First-principles data

Ca3Ag3As2Sb [P31m], neutral Ag-on-As antisite, 27-atom cell, from the pure elements / r2SCAN+D4 (remark: doubtful: it includes the strain energy of another functional's geometry) / formation energy 3.1 eV